DFT-r2SCAN gives La substituting for Hf in a TiN(111)/monoclinic HfO2(001)/TiN(111) stack (2.7 Å from the outermost electrode plane at interface 1, site bonded to 6 O, 6.3×10¹³ cm⁻²) (remark: one site in one model; only its sign was checked against measurements) a ΔSBH for electrons (positive = increase in effective work function) of 0.21 eV.
LAK gives interstitial O in a stack of orthorhombic Hf0.5Zr0.5O2 between TiN(111) electrodes with 5.6 more O per nm² (1.5 Å from the electrode's outer plane at interface 2, 6.3×10¹³ per cm²) (remark: one site in one model; the defect moves or rebonds away from this site; the oxide holds a little charge at the Fermi level; only its sign was checked against measurements) a ΔSBH for electrons (positive = increase in effective work function) of 0.25 eV.
DFT-HSE06 gives the O site occupied by Cl in a stack of amorphous SiO2 between two TaN(001) contacts with an extra 4.0 O per nm² (at interface 1, 2.5 Å away from the last atomic plane of the electrode, bonded to 1×Si and 1×Ta, 8.0×10¹³ cm⁻²) (remark: one site in one model; only its sign was checked against measurements) a ΔSBH for electrons (positive = increase in effective work function) of -0.43 eV.
DFT-PBEsol gives interstitial hydrogen in a stack of amorphous Al2O3 sandwiched between Mo(110) electrodes (electrode side of interface 1, 2.7 Å from the interface, 8.9×10¹³ /cm²) (remark: one site in one model; only its sign was checked against measurements) a ΔSBH for electrons (positive = increase in effective work function) of 0.02 eV.